{"compound": "LiZnGaF₆ (lithium zinc gallium fluoride)", "space_group": "P4₂nm, no. 102", "method": "r2SCAN", "electron effective mass [m_e]": 0.55}
{"compound": "intermetallic Sc₄Ir₂Al", "space_group": "R-3m, no. 166", "method": "r2SCAN", "volume-normalized absorption cross section of a small nanosphere in water (400–700 nm) [μm²/μm³]": 14, "volume-normalized absorption cross section of a small nanosphere in water (700–1350 nm) [μm²/μm³]": 7.0}
{"compound": "intermetallic SrYCu₂", "space_group": "Amm2, no. 38", "method": "r2SCAN", "R(450 nm) [%]": 47, "R(550 nm) [%]": 58, "R(633 nm) [%]": 69, "R(650 nm) [%]": 70}
{"compound": "intermetallic YAgAl", "space_group": "Pnma, no. 62", "method": "r2SCAN", "resistivity–mean free path product along the worst axis [×10⁻¹⁶ Ω m²]": 25.9}
{"compound": "Cs2CaVCl6", "space_group": "Fm-3m", "method": "HSE06", "calculated minimum direct energy gap [eV]": 4.26}
{"compound": "C₂₈H₂₄N₈O₁₀Zn", "space_group": "P-1, no. 2", "method": "r²SCAN+rVV10", "number of 2p electrons per nitrogen atom in filled states": 3.7, "mean energy of the filled nitrogen 2p states measured from the valence band edge [eV]": -5.51, "number of 1s electrons per hydrogen atom in filled states": 0.6, "mean energy of the filled hydrogen 1s states measured from the valence band edge [eV]": -7.33}
{"compound": "intermetallic Ba₈PtGa₂", "space_group": "C2/m, no. 12", "method": "r²SCAN+rVV10", "elastic tensor component C46 [GPa]": 0.6}
{"compound": "Tl2PbPaBr8", "space_group": "P2/m", "method": "r²SCAN+rVV10", "formation enthalpy [eV/atom]": -1.24}
{"compound": "intermetallic MgNi₁₅Al₄", "space_group": "P4/mmm, no. 123", "method": "r2SCAN", "net magnetization [μB per atom]": 0.25}
{"compound": "CsH₃PO₃F", "space_group": "P2₁/c, no. 14", "method": "r²SCAN+rVV10", "elastic tensor component C11 [GPa]": 28.6, "elastic tensor component C12 [GPa]": 17.2, "elastic tensor component C13 [GPa]": 21.1, "elastic tensor component C22 [GPa]": 36.4, "elastic tensor component C23 [GPa]": 17.3, "elastic tensor component C33 [GPa]": 29.9}
{"compound": "LaGd₃V₄O₁₆ (lanthanum gadolinium vanadium oxide)", "space_group": "C222, no. 21", "method": "HSE06", "calculated VBM–CBM gap [eV]": 4.52}
{"compound": "intermetallic Zr₄PdZn", "space_group": "I422, no. 97", "method": "r2SCAN", "Pd–Zn nearest-neighbor distance [Å]": 2.63, "Zr–Pd nearest-neighbor distance [Å]": 2.87}
{"compound": "intermetallic SrSc₂Ir₉", "space_group": "R-3m, no. 166", "method": "r2SCAN", "number of 3d electrons per scandium atom in filled states": 1.8, "Sc 3d-band center vs. E_F (occupied states) [eV]": -2.45, "number of 5d electrons per iridium atom in filled states": 8.0, "Ir 5d-band center vs. E_F (occupied states) [eV]": -3.22}
{"compound": "FeZr(PO₄)₃", "space_group": "Pna2₁, no. 33", "method": "HSE06", "maximum magnitude of the atomic-sphere moment μ(Fe) [Bohr magnetons]": 4.06, "maximum magnitude of the atomic-sphere moment μ(O) [Bohr magnetons]": 0.40}
{"compound": "TaVMo₂B₄ (tantalum vanadium molybdenum boride)", "space_group": "Amm2, no. 38", "method": "r2SCAN", "V quadrupolar coupling magnitude [MHz]": 0.683, "frequency of the uppermost V NQR line [MHz]": 0.145, "zz component of the Mo electric-field-gradient tensor in its principal axis system [×10²¹ V/m²]": -2.95, "(V_xx − V_yy)/V_zz at the Mo site": 0.95, "Mo quadrupolar coupling magnitude [MHz]": 1.57, "frequency of the uppermost Mo NQR line [MHz]": 0.418}
{"compound": "Zr₆AlP₂ (zirconium aluminum phosphide)", "space_group": "P-62m, no. 189", "method": "r2SCAN", "average Bader volume of Zr [Å^3]": 17.6, "average Bader volume of Al [Å^3]": 21.5, "average Bader volume of P [Å^3]": 24.4}
{"compound": "Rb₄Na₂BiSb (rubidium sodium bismuth antimonide)", "space_group": "P-6m2, no. 187", "system": "121Sb Mössbauer spectroscopy", "method": "r²SCAN+rVV10", "Sb isomer shift relative to InSb [mm/s]": 0.98, "quadrupolar coupling constant at the Sb nucleus [mm/s]": 0.58, "zz component of the Sb electric-field-gradient tensor in its principal axis system [×10²¹ V/m²]": -1.32, "(V_xx − V_yy)/V_zz at the Sb site": 0.00}
{"compound": "intermetallic Cr₂Pd₉Au", "space_group": "P4/mmm, no. 123", "method": "r2SCAN", "net magnetization [μB per atom]": 0.00}
{"compound": "NdFeO3", "space_group": "Pnma", "method": "HSE06", "remark": "4f levels left out", "calculated VBM–CBM gap [eV]": 3.64, "expt.": "optical gap 2.06 eV (orthorhombic)"}
{"compound": "LaY₃Cr₄O₁₂ (lanthanum yttrium chromium oxide)", "space_group": "Pm, no. 6", "method": "r²SCAN+U", "number of 5d electrons per lanthanum atom in filled states": 1.2, "mean energy of the filled lanthanum 5d states measured from the valence band edge [eV]": -3.74, "number of 4f electrons per lanthanum atom in filled states": 0.2, "mean energy of the filled lanthanum 4f states measured from the valence band edge [eV]": -2.61, "number of 4d electrons per yttrium atom in filled states": 1.2, "mean energy of the filled yttrium 4d states measured from the valence band edge [eV]": -3.69}
{"compound": "NbMoB₂ (niobium molybdenum boride)", "space_group": "Pmc2₁, no. 26", "method": "r2SCAN", "intraband plasma frequency [eV]": 5.40, "rms band velocity at the Fermi level [×10⁵ m/s]": 5.24, "ρλ [×10⁻¹⁶ Ω m²]": 9.95, "smallest intraband plasma frequency [eV]": 5.04, "plasma frequency along the direction where it is highest [eV]": 5.88, "electrical resistivity times electron mean free path (ρ·λ) for transport along the best axis [×10⁻¹⁶ Ω m²]": 8.99}
{"compound": "CaNiCN", "space_group": "P4/nmm", "method": "r2SCAN", "C–N nearest-neighbor distance [Å]": 1.32, "Ni–C nearest-neighbor distance [Å]": 2.09, "Ca–N nearest-neighbor distance [Å]": 2.41}
{"compound": "ZnMnGe₂O₆", "space_group": "P2₁/c, no. 14", "method": "HSE06", "calculated minimum direct energy gap [eV]": 2.78}
{"compound": "intermetallic PtAuBi", "space_group": "F-43m, no. 216", "method": "HSE06", "calculated band-gap energy (incl. SOC) [eV]": 0.00}